the reaction Ru(chd)(CO)3* → Ru(CO)3* + chd* on Ru(10-15) precovered with 11.8 H per nm² (1.69 nm² cell, chd: 1,3-cyclohexadiene) was studied in harmonic transition-state theory on RPBE//rev-vdW-DF2 (remark: DFT didn't follow the whole path; may be too fast, as any rise to the separated fragments isn't counted), where its log10 of the reactive sticking probability at 300 °C, assuming no blocking by the layer equals -20.0. the reaction Mo(acac)3* → Mo(acac)2* + acac* on Mo(110) predosed with 4.6 CH3 per nm² (1.75 nm² cell, acac: acetylacetonate) was studied in harmonic transition-state theory on optB88-vdW//rev-vdW-DF2 (remark: the same calculation in rev-vdW-DF2 missed its lab check on clean surfaces' barriers; any barrier to entering the layer is left out; may be too fast, as any rise to the separated fragments isn't counted), where its log10 of the reactive sticking probability at 300 °C, assuming no blocking by the layer equals 0.0.